{"formula": "GdIr4B", "sg": "Cmmm", "xc": "r²SCAN", "D_calc [g/cc]": 16.95, "energy relative to competing phases [meV atom⁻¹]": 15, "E_coh [eV atom⁻¹]": 7.03, "DOS at the Fermi level [per eV per atom]": 0.64}
{"formula": "SmGa2", "sg": "P6/mmm", "xc": "r²SCAN", "D_calc [g/cc]": 7.37, "energy relative to competing phases [meV atom⁻¹]": -67, "DOS at the Fermi level [per eV per atom]": 0.38}
{"formula": "BaTcBr6", "sg": "R-3m", "xc": "r2SCAN+rVV10", "D_calc [g/cc]": 4.83, "energy relative to competing phases [meV atom⁻¹]": 37, "E_coh [eV atom⁻¹]": 3.50}
{"formula": "KCu3Se2", "sg": "C2/m", "xc": "r²SCAN", "D_calc [g/cc]": 5.46, "energy relative to competing phases [meV atom⁻¹]": 23, "E_coh [eV atom⁻¹]": 3.45}
{"formula": "Na2LaGdTe4", "sg": "Cccm", "xc": "r2SCAN+rVV10", "D_calc [g/cc]": 5.43, "energy relative to competing phases [meV atom⁻¹]": 22, "E_coh [eV atom⁻¹]": 4.17}
{"formula": "Mn4As2S", "sg": "Pmmn", "xc": "r²SCAN", "D_calc [g/cc]": 4.60, "E_coh [eV atom⁻¹]": 3.67}
{"formula": "Rb4OBr2", "sg": "I4/mmm", "xc": "r2SCAN+rVV10", "D_calc [g/cc]": 3.47, "energy relative to competing phases [meV atom⁻¹]": 17, "E_coh [eV atom⁻¹]": 2.92}
{"formula": "Li2MgSiO4", "sg": "I-42m", "xc": "r2SCAN+U", "D_calc [g/cc]": 2.69, "energy relative to competing phases [meV atom⁻¹]": 27}
{"formula": "MnVF4", "sg": "Cmmm", "xc": "r2SCAN+U", "D_calc [g/cc]": 3.91, "energy relative to competing phases [meV atom⁻¹]": 3}
{"formula": "LaPI", "sg": "P2_1/c", "xc": "r2SCAN+rVV10", "D_calc [g/cc]": 5.41, "energy relative to competing phases [meV atom⁻¹]": 43, "E_coh [eV atom⁻¹]": 4.65}
{"formula": "FeO", "sg": "P2_1/c", "xc": "r2SCAN+U", "D_calc [g/cc]": 5.79, "energy relative to competing phases [meV atom⁻¹]": 16, "experiment": "FeO (B1, Fm-3m): density 5.745 g/cm³"}
{"formula": "RbNiCl3", "sg": "Pm-3m", "xc": "GGA-PBE", "D_calc [g/cc]": 3.61, "energy relative to competing phases [meV atom⁻¹]": 59, "E_coh [eV atom⁻¹]": 3.13}
{"formula": "Ti2Fe3Sb2", "sg": "R3m", "xc": "r2SCAN+rVV10", "D_calc [g/cc]": 8.21, "energy relative to competing phases [meV atom⁻¹]": 83, "E_coh [eV atom⁻¹]": 4.56, "DOS at the Fermi level [per eV per atom]": 0.00}
{"formula": "Li2Ni5Si3", "sg": "R-3m", "xc": "r²SCAN", "D_calc [g/cc]": 6.21, "E_coh [eV atom⁻¹]": 4.53, "DOS at the Fermi level [per eV per atom]": 0.458}
{"formula": "Sc3NiAl3Si2", "sg": "P-62m", "xc": "r²SCAN", "D_calc [g/cc]": 3.71, "energy relative to competing phases [meV atom⁻¹]": -43, "E_coh [eV atom⁻¹]": 4.86, "DOS at the Fermi level [per eV per atom]": 0.40}
{"formula": "Ce2PtIn8", "sg": "P4/mmm", "xc": "r²SCAN", "D_calc [g/cc]": 8.49, "E_coh [eV atom⁻¹]": 3.57, "DOS at the Fermi level [per eV per atom]": 0.51}
{"formula": "BaMgO2", "sg": "R-3m", "xc": "GGA-PBE", "D_calc [g/cc]": 5.32, "energy relative to competing phases [meV atom⁻¹]": 328, "E_coh [eV atom⁻¹]": 4.68}
{"formula": "BaIr4As12", "sg": "Im-3", "xc": "r²SCAN", "D_calc [g/cc]": 9.28, "energy relative to competing phases [meV atom⁻¹]": 71, "E_coh [eV atom⁻¹]": 4.36, "DOS at the Fermi level [per eV per atom]": 0.56}
{"formula": "Na2CoO3", "sg": "C2/m", "xc": "r2SCAN+U", "D_calc [g/cc]": 4.21, "energy relative to competing phases [meV atom⁻¹]": 42}
{"formula": "LiIrPtGa4", "sg": "P4/mmm", "xc": "r²SCAN", "D_calc [g/cc]": 10.40, "energy relative to competing phases [meV atom⁻¹]": 10, "E_coh [eV atom⁻¹]": 4.26}
{"formula": "Cs7Na5Se4", "sg": "F-43m", "xc": "GGA-PBE", "D_calc [g/cc]": 2.24, "energy relative to competing phases [meV atom⁻¹]": 148, "E_coh [eV atom⁻¹]": 1.99}
{"formula": "L-Mg2NF", "xc": "r²SCAN", "D_calc [g/cc]": 3.10, "energy relative to competing phases [meV atom⁻¹]": 4, "E_coh [eV atom⁻¹]": 4.29, "experiment": "density 3.07 g/cm³ (tetragonal, X-ray density, powder X-ray diffraction)"}
{"formula": "Rb4Cu4Br8Cl3", "sg": "P4/mmm", "xc": "r2SCAN+rVV10", "D_calc [g/cc]": 4.40, "energy relative to competing phases [meV atom⁻¹]": 13, "E_coh [eV atom⁻¹]": 3.06, "DOS at the Fermi level [per eV per atom]": 0.20}
{"formula": "U2O4BrCl3", "sg": "C2/m", "xc": "r2SCAN+U", "D_calc [g/cc]": 3.32}
{"formula": "Rb2TeS2", "sg": "Imm2", "xc": "r2SCAN+rVV10", "D_calc [g/cc]": 3.84, "energy relative to competing phases [meV atom⁻¹]": 31, "E_coh [eV atom⁻¹]": 3.03}
{"formula": "D019 Fe3Sn", "xc": "r²SCAN", "D_calc [g/cc]": 8.38, "energy relative to competing phases [meV atom⁻¹]": 64, "E_coh [eV atom⁻¹]": 4.25, "DOS at the Fermi level [per eV per atom]": 0.56}
{"formula": "LaY4N5", "sg": "R-3m", "xc": "r²SCAN", "D_calc [g/cc]": 6.08, "energy relative to competing phases [meV atom⁻¹]": 29, "E_coh [eV atom⁻¹]": 6.28}
{"formula": "Te2O2F8", "sg": "P-1", "xc": "r2SCAN+D4", "D_calc [g/cc]": 4.32, "energy relative to competing phases [meV atom⁻¹]": 26}
{"formula": "YCo4Cu", "sg": "P-6m2", "xc": "r²SCAN", "D_calc [g/cc]": 7.81, "energy relative to competing phases [meV atom⁻¹]": 73, "E_coh [eV atom⁻¹]": 4.53, "DOS at the Fermi level [per eV per atom]": 0.81}
{"formula": "BeCN2", "sg": "I-42d", "xc": "r²SCAN", "D_calc [g/cc]": 2.16, "energy relative to competing phases [meV atom⁻¹]": 61, "E_coh [eV atom⁻¹]": 5.78}
{"formula": "Ca2FeO4", "sg": "P2_1/c", "xc": "r2SCAN+U", "D_calc [g/cc]": 3.93, "energy relative to competing phases [meV atom⁻¹]": 15}
{"formula": "Cs2AgAu", "sg": "Amm2", "xc": "GGA-PBE", "D_calc [g/cc]": 5.37, "energy relative to competing phases [meV atom⁻¹]": -2, "E_coh [eV atom⁻¹]": 1.91, "DOS at the Fermi level [per eV per atom]": 0.06}